{"compound": "cubic ZnCuPtW", "space_group": "F-43m", "method": "r2SCAN", "energy of formation [eV/atom]": 0.12}
{"compound": "ZrTi3N4", "space_group": "I4/mmm", "method": "RPA@r²SCAN", "energy of formation [eV/atom]": -1.74}
{"compound": "tetragonal Ca₂LiAsO", "space_group": "P4/mmm", "method": "LDA", "energy of formation [eV/atom]": -2.08}
{"compound": "tetragonal Cu₂AgAsTe₄", "space_group": "I-42m", "method": "HSE06", "energy of formation [eV/atom]": -0.12}